Simulation summary

At the HSE level, a phosphorus dopant on an oxygen site (P_O) in magnesia (space group Fm-3m) (charge -1) shows a distance from P to Mg (the 6 nearest Mg) of 2.25 Å and a stretching force constant between P and Mg (the 6 nearest Mg) of 10.7 eV/Å².